Calculated properties

Calculations on β-MoB (space group Cmcm) (partner: GaN(10-10), face: (0 2 1)) with r2SCAN+rVV10 yield a work of adhesion to GaN(10−10) by r2SCAN+rVV10 of 2.84 J/m², a wetting ratio with GaN(10−10) by r2SCAN+rVV10 of 0.39 and an energy of the interface with GaN(10−10) by r2SCAN+rVV10 of 2.88 J/m².

Calculations on eta-Ti3N2 (space group R-3m) (partner: GaN(10-10), face: (0 1 8)) with r2SCAN+rVV10 yield a work of adhesion to GaN(10−10) by r2SCAN+rVV10 of 2.55 J/m².